Simulation summary

At the transition-state theory on RPBE with PBEsol's prefactor level, a single V adatom on Rh(110) (remark: the same calculation in r2SCAN+rVV10 missed its lab check on barriers; the adatom is metastable, as it's lower once it enters or rearranges the surface; functionals disagree on its spin; only a scale, as the barrier is under 3 kT) shows a rate constant k_hop(250 °C) per path, easiest direction of 1.1e+11 s⁻¹ and a rate constant k_hop(400 °C) per path, easiest direction of 2e+11 s⁻¹.
According to r2SCAN, a Zn atom (with a share of the trapped electrons; neighbours O at 1.98 and 1.99 Å; nearest metal Zn at 2.36 Å; 1.65 Å from the defect) at an O vacancy (charge 0; the missing O was bonded to 1 In and 3 Zn; nearest metals Zn at 1.6 Å, Zn at 2.1 Å, Zn at 2.3 Å, In at 2.6 Å and Zn at 3.3 Å) in a-InZnO (In:Zn = 1:5) (remark: a learned potential made the glass) has a number of s electrons gained within the atom's sphere on introducing the defect of 0.14.
At the LAK on r²SCAN geometries level, a Zn atom (bonded to 5 O; 2.90 Å from the defect) at an O vacancy (charge +2; the missing O was bonded to 4 Zn; nearest metals Zn at 1.9 Å, Zn at 2.1 Å, Zn at 2.4 Å, Zn at 2.9 Å and Zn at 2.9 Å) in a-InZnO (In:Zn = 1:3) (remark: such values missed their lab check; a learned potential made the glass) shows a zinc-67 quadrupolar coupling C_Q of 12.8 MHz.
At the PBEsol on HSE06 geometries level, titanium replacing hafnium paired with yttrium replacing zirconium in ordered Hf0.5Zr0.5O2 in Pc (polar orthorhombic phase, Hf and Zr in alternate (001) planes, charge 0, spin 1/2, about C1 symmetry, nucleus: Ti with 7 O at 1.93 to 2.29 Å, part of the defect, 2.03 Å from the atom with the most spin) (remark: transition-metal guests' couplings missed their lab check; a lower, rearranged state exists; much of the isotropic part may be the PAW potential's error; the orbital term is left out, and may be large) shows a ⁴⁷Ti isotropic hyperfine coupling constant of 3.27 MHz.